DFT results

An O atom (bonded to 1 In and 2 Ga at 1.82 to 2.13 Å) in amorphous 2:2:1 indium-gallium-zinc oxide (quenched structure 8, no defects) was studied in r²SCAN with semicore states (remark: such values missed their lab check; a learned potential made the glass), where its C_Q(¹⁷O) equals 5.27 MHz. An O atom (bonded to 1 In and 2 Ga at 1.85 to 2.21 Å) in reduced-density amorphous InGaZnO4 (ρ = 5.53 g cm⁻³) (quenched structure 3, no defects) was studied in HSE06 on r²SCAN geometries (remark: such values missed their lab check; a learned potential made the glass), where its C_Q(¹⁷O) equals 4.45 MHz. An O atom (bonded to 2 In and 1 Ga; 2.78 Å from the defect) at an O vacancy holding one H (charge -1; as H on metal; the missing O was bonded to 2 In and 1 Ga; nearest metals Ga at 1.7 Å, In at 2.3 Å, In at 2.4 Å, Ga at 3.1 Å and In at 3.2 Å) in amorphous ternary oxide containing indium and gallium in a mole ratio of 1 to 1 was studied in HSE06 on r²SCAN geometries (remark: such values missed their lab check; a learned potential made the glass; metals trap two of the electrons, and in HSE06 such forms are almost never as stable as charge +1), where its C_Q(¹⁷O) equals -5.67 MHz. An O atom (bonded to 1 In and 2 Zn; to 1 In, 1 Ga and 2 Zn without the defect; 1.54 Å from the defect) at interstitial H (charge -1; as a hydroxyl; nearest metals Zn at 2.3 Å, Ga at 2.3 Å, Zn at 2.6 Å, Zn at 2.7 Å and In at 2.7 Å) in amorphous 4:2:3 indium-gallium-zinc oxide was studied in HSE06 on r²SCAN geometries (remark: such values missed their lab check; a learned potential made the glass; metals trap two of the electrons, and in HSE06 such forms are almost never as stable as charge +1), where its C_Q(¹⁷O) equals 3.92 MHz. Within LAK on r²SCAN geometries, an O atom (bonded to 3 In and 1 Zn; 3.09 Å from the defect) at an O vacancy holding one H (charge +1; as H on metal; the missing O was bonded to 3 In and 1 Ga; nearest metals Ga at 1.9 Å, In at 2.2 Å, In at 2.4 Å, In at 2.5 Å and Ga at 3.4 Å) in amorphous 2:1:2 indium-gallium-zinc oxide (remark: such values missed their lab check; a learned potential made the glass) is found to have a C_Q(¹⁷O) of 3.04 MHz. An O atom (bonded to 1 In and 3 Zn; 3.53 Å from the defect) at interstitial H (charge -1; as H on metal; nearest metals Zn at 1.7 Å, In at 2.0 Å, Zn at 2.4 Å, Zn at 3.1 Å and Ga at 3.3 Å) in amorphous 1:1:4 indium-gallium-zinc oxide was studied in HSE06 on r²SCAN geometries (remark: such values missed their lab check; a learned potential made the glass; usually not the lowest form at this charge), where its C_Q(¹⁷O) equals 1.89 MHz. An O atom (bonded to 2 In and 1 Ga; 3.16 Å from the defect) at an O vacancy (charge 0; the missing O was bonded to 1 In, 1 Ga and 1 Zn; nearest metals Ga at 1.5 Å, In at 1.7 Å, Zn at 2.0 Å, Ga at 3.1 Å and Zn at 3.5 Å) in amorphous 2:1:1 indium-gallium-zinc oxide was studied in r2SCAN (remark: such values missed their lab check; a learned potential made the glass), where its C_Q(¹⁷O) equals 4.56 MHz and its η (EFG) equals 0.76. An O atom (bonded to 1 Ga and 3 Zn at 1.88 to 2.07 Å) in amorphous 1:3:6 indium-gallium-zinc oxide (quenched structure 1, no defects) was studied in LAK on r²SCAN geometries (remark: such values missed their lab check; a learned potential made the glass), where its C_Q(¹⁷O) equals -3.13 MHz.